First-principles data

orthorhombic C2 Hf1 N4 (Pbcn, orthorhombic) | r2SCAN | shear modulus G: 20 GPa | Young's modulus: 54 GPa
Cs7Ca2H11 (C2/m) | r2SCAN+rVV10 | ρ: 3.26 g/cc | E_compound − E_competing phases: 32 meV/atom | cohesive energy per atom: 2.17 eV per atom
epsilon-InSe (P-6m2, hexagonal) | DD-r2SCANH with spin-orbit coupling | difference between the lowest direct and fundamental band gaps (E_dir − E_g) in DD-r2SCANH: 0.00 eV
hexagonal ordered GeTe0.5Se0.5(10-11) (P63mc, hexagonal) | r2SCAN | specific surface energy: 0.27 J/m2